DFT results

- monoclinic hafnia, fluorine–barium complex (F_O–Ba_Hf), charge 0, spin 1/2, on the O site with 3 Hf at a mean 2.08 Å, about C1 symmetry, nucleus: F with 2 Hf at 2.06 to 2.19 Å and 1 Ba at 2.40 Å, part of the defect, 4.95 Å from the atom with the most spin: PBEsol on HSE06 geometries (remark: this charge is never the stable one; in a test radical the isotropic part was over 25% off the all-electron value) Fermi contact hyperfine constant for ¹⁹F 0.08 MHz, ¹⁹F dipolar hyperfine coupling T (A∥ = A_iso + 2T) 1.07 MHz
- polar Pca2₁ phase of Hf0.5Zr0.5O2 with 12.5 cat.% Sc and 6.25 cat.% Mo, σ = 0, Hf13Zr13Sc4Mo2O64 SQS (one configuration), lowest path found for P reversal of 32 f.u., no constraint on the path: HSE06 on r2SCAN+rVV10 geometries (remark: not checked against measurements) polarization switching barrier 18.0 meV per formula unit
- corundum (aluminum oxide), nitrogen–gallium complex (N_O–Ga_Al), charge +2, spin 1/2, about C1 symmetry, nucleus: N with 1 O at 1.44 Å and 3 Al at 1.96 to 2.10 Å, part of the defect and with the most spin: DD-PBE0 on HSE06 geometries ¹⁴N isotropic hyperfine coupling constant 34.2 MHz, nitrogen-14 anisotropic hyperfine parameter (A∥ − a)/2 40.5 MHz, e²Qq/h (¹⁴N) -7.76 MHz, spin density integrated over the atom's Voronoi cell 0.753 electrons
- monoclinic (P21/c) HfO2 with Sr on 6.25% of the cation sites and compensating vacancies on 3.12% of the O sites, with the dopants filling adjacent cation planes in turn, normal to the polar phase's c axis, stress-free, Hf30Sr2O62 cell: LDA (remark: not checked against measurements) energy above the polar orthorhombic phase (Pca2_1) -39.2 meV per formula unit